Computed values

Crystal & Symmetry & Theory & Reflectance at 450 nm [%] & Reflectance at 550 nm [%] & Reflectance at 633 nm [%] & Reflectance at 650 nm [%] \\
\hline
orthorhombic intermetallic La6IrPd5 & No. 71 & DFT (r2SCAN) & 49 & 52 & 48 & 48 \\